Simulation summary

r²SCAN run on In2GaP2Sb (space group I-4m2, #119) finished: computed band gap = 0.41 eV